SevenNet-0 (machine-learned potential) run on MgSc2GeO6 (R3) finished: bulk modulus = 158 GPa
SevenNet-0 (machine-learned potential) run on CaIn2PbBr6 (R3) finished: bulk modulus = 22 GPa